Calculated properties

At the rev-vdW-DF2 level, the band of the Mo-O stretch of O bonded to Mo and two Zr (one mode per cell) at the reacting site after the step MoO2Cl2 → MoO2Cl* + Cl* on clean (-111) surface of ZrO2 in the monoclinic phase (lateral cell size 1.3 nm²) (remark: not checked against measurements; the product may have lower forms) shows an infrared intensity (per cell, field normal to the surface) of 38 km/mol. At the PBEsol level, the band of the Si-O stretch of OH bonded to Hf and Si (one mode per cell) at the reacting site before the step O-HfCl3* + tBuOH → O-HfCl2(OtBu)* + HCl (earlier: HfCl4 binds at O-H and loses Cl as HCl) on (101)-oriented alpha-cristobalite SiO2 with 4.9 Q3 Si-OH surface sites per nm² (lateral cell size 1.6 nm²) (remark: not checked against measurements; less sure, as it couples to atoms that were held) shows an infrared intensity (per cell, field normal to the surface) of 40 km/mol. At the rev-vdW-DF2 level, the band of the wag of NH2 bonded to Hf (mixed with the torsion of NH2 bonded to Hf; the lower in wavenumber of 2 such; one mode per cell) at the reacting site after the step N-Hf(NH2)(NMe2)2* + NH3 → N-Hf(NH2)2(NMe2)* + HNMe2 (earlier: Hf(NMe2)4 binds at N-H and loses NMe2 as HNMe2, then NH3 replaces the grafted group's NMe2 with NH2, releasing HNMe2) on β-Si3N4(0001) with 6.0 NH2/nm² and 6.0 NH/nm² (lateral cell size 1.5 nm²) (remark: not checked against measurements; the product may have lower forms; less sure, as it couples to atoms that were held) shows an infrared intensity (per cell, field normal to the surface) of 2.6 km/mol. According to r²SCAN+rVV10, the band of the skeletal bend at CH bonded to two C and two W (mixed with the skeletal bend at C bonded to two C, N and two W; one mode per cell) at the reacting site after the step aniline → NHPh* + H* (aniline dissociates at a bond to H) on bare W(110) (1.1 nm² cell) (remark: not checked against measurements; the product may have lower forms) has an infrared intensity (per cell, field normal to the surface) of 0.0 km/mol. At the PBEsol level, the band of the Si-H stretch of SiH bonded to three Si (one mode per cell) at the reacting site after the step SiH3Cl(g) → SiH2Cl* + H* (at neighbouring atoms of two dimers in one row (bare Si and bare Ge)) on bare Si(001) slab with the (2×1) reconstruction (lateral cell size 2.4 nm²) (remark: not checked against measurements; the product may have lower forms) shows an infrared intensity (per cell, field normal to the surface) of 9.0 km/mol. According to PBEsol, the band of the twist of NH2 bonded to Al and Hf (mixed with the bend of NH bonded to three Al; one mode per cell) at the reacting site after the step N-H* + N-Hf(NH2)3* → (N)2Hf(NH2)2* + NH3 (earlier: HfCl4 binds at N-H and loses Cl as HCl, then NH3 replaces the grafted group's Cl with NH2, releasing HCl (three times)) on AlN(10-10), with one NH2 on each top Al and one H on each top N (0.9 nm² cell) (remark: not checked against measurements; the product may have lower forms; rough, from few k-points) has an infrared intensity (per cell, summed over both in-plane directions) of 230 km/mol. According to rev-vdW-DF2, the band of the bend of CH bonded to two C and Co (the 5th highest in wavenumber of 6 such; 2 modes per cell) at the reacting site after the step CoCp(CO)2 → Co(C5H5)(CO)* + CO* on Ir(111) (clean) (lateral cell size 1.0 nm²) (remark: not checked against measurements; the product may have lower forms) has an infrared intensity (per cell, field normal to the surface) of 1.9 km/mol. At the PBEsol level, the band of the C-C stretch of CH3 bonded to C (mixed with the bend of CH bonded to two C and O; rock of CH3 bonded to C; the higher in wavenumber of 2 such; one mode per cell) at the reacting site after the step AlMe2(OiPr) → AlMe(OiPr)* + Me* on Mo(110) (clean) (lateral cell size 1.1 nm²) (remark: not checked against measurements; the product may have lower forms) shows an infrared intensity (per cell, field normal to the surface) of 0.0 km/mol. According to rev-vdW-DF2, the band of the Mo-O stretch of O bonded to two Cu and Mo (one mode per cell) at the reacting site after the step MoO2Cl2 → MoO2Cl* + Cl* on Cu(110) (clean) (lateral cell size 1.1 nm²) (remark: not checked against measurements; the product may have lower forms) has an infrared intensity (per cell, field normal to the surface) of 1.4 km/mol. According to PBEsol, the band of the rock of NH2 bonded to Ga (the lower in wavenumber of 2 such; one mode per cell) at the reacting site after the step N-H* + HfCl4 → N-HfCl3* + HCl on GaN(10-10) slab with a single H adsorbed on every top-layer N and a single NH2 on every top-layer Ga (lateral cell size 1.0 nm²) (remark: not checked against measurements; the product may have lower forms) has an infrared intensity (per cell, field normal to the surface) of 0.1 km/mol. According to rev-vdW-DF2, the band of the symmetric Si-Cl stretch of Cl bonded to Si (mixed with the skeletal bend at Si bonded to two Cl, O and Si; the 3rd highest in wavenumber of 3 such; one mode per cell) at the reacting site before the step O-H* + O-Si(SiCl3)Cl2* → (O)2Si(SiCl3)Cl* + HCl (earlier: Si2Cl6 binds at O-H and loses Cl as HCl; SiCl3 = trichlorosilyl) on amorphous InGaZnO4 with 6.9 OH per nm² (1.2 nm² cell) (remark: not checked against measurements; one small patch, and a learned potential made the glass) has an infrared intensity (per cell, field normal to the surface) of 9.0 km/mol. At the rev-vdW-DF2 level, the band of the O-H stretch of OH bonded to two Al (the lower in wavenumber of 2 such; one mode per cell) at the reacting site before the step O-H* + Ru(EtCp)2 → O-Ru(EtCp)* + EtCpH on surface-hydroxylated α-Al2O3(0001) with bridge-bonded OH at an areal density of 15.3 nm⁻² (lateral cell size 1.4 nm²) (remark: not checked against measurements) shows an infrared intensity (per cell, field normal to the surface) of 6.3 km/mol. At the rev-vdW-DF2 level, the band of the Ti-O stretch of OH bonded to Ti (mixed with the bend of OH bonded to Ti; torsion of OH bonded to Ti; the higher in wavenumber of 2 such; 4 modes per cell) on hydroxylated anatase TiO2(001) with 4.7 terminal OH groups per nm² (lateral cell size 1.3 nm²) (remark: not checked against measurements; the real surface's full reconstruction is left out) shows an infrared intensity (per cell, field normal to the surface) of 150 km/mol. At the rev-vdW-DF2 level, the band of the Mo-Cl stretch of Cl bonded to Mo (one mode per cell) at the reacting site before the step O-H* + O-MoO2Cl* → (O)2MoO2* + HCl (earlier: MoO2Cl2 binds at O-H and loses Cl as HCl) on hydroxylated monoclinic HfO2(001), with 7.6 bridging OH per nm² (1.1 nm² cell) (remark: not checked against measurements; less sure, as it couples to atoms that were held) shows an infrared intensity (per cell, field normal to the surface) of 0.6 km/mol. At the r²SCAN+rVV10 level, the band of the umbrella of CH3 bonded to Si (3 modes per cell) at the reacting site after the step O-H* + SiMe3(NMe2) → O-SiMe3* + HNMe2 on Si0.5Ge0.5(100), with OH on each dimer's Si and H on its Ge, on alternate sides of the row (1.2 nm² cell) (remark: not checked against measurements; one random arrangement of the alloy; the product may have lower forms) shows an infrared intensity (per cell, field normal to the surface) of 35 km/mol. According to PBEsol, the band of the C-H stretch of CH2 bonded to C and two Ru (the higher in wavenumber of 2 such; one mode per cell) at the reacting site after the step ZnEt2 → ZnEt* + Et* on Ru(0001) + 1/4 ML O (hcp hollows, 2×2) (lateral cell size 1.0 nm²) (remark: not checked against measurements; the product may have lower forms) has an infrared intensity (per cell, field normal to the surface) of 0.0 km/mol.